First-principles data

1. NbVO$_{5}$ (P4/n, #85): G0W0 from r2SCAN one-shot GW band gap 3.62 eV
2. BaTh2(CN2)2N2 (R-3m): G0W0 from r2SCAN one-shot GW band gap 3.09 eV
3. Be(HCO$_{3}$)$_{2}$ (C222$_{1}$, #20): G0W0 from r2SCAN one-shot GW band gap 10.32 eV
4. TiTeO$_{5}$ (P2$_{1}$/c, #14): G0W0 from r2SCAN one-shot GW band gap 4.01 eV